Simulation summary

Compound  Symmetry  Functional  Volume per atom [Å³/atom]
Zn₂SeTe  I4̄2d, #122  mBEEF  26.2
AlWMoTi₃  I4/mmm, #139  PET-MAD-S 1.6 (machine-learned potential)  16.1